Computed values

Formula & Case & Theory & Remark & ⁶⁷Zn quadrupole coupling constant (C_Q) [MHz] \\
\hline
low-density a-InGaZnO4 model with ρ = 4.75 g·cm⁻³ & Zn atom (bonded to 4 O; 3.55 Å from the defect) at interstitial H (charge +1; as a hydroxyl; nearest metals Zn at 2.4 Å, In at 2.5 Å, Zn at 2.8 Å, Zn at 2.9 Å and Ga at 3.2 Å) & HSE06 on r²SCAN geometries & such values missed their lab check; a learned potential made the glass; includes a lasting rearrangement of the glass & 37.9 \\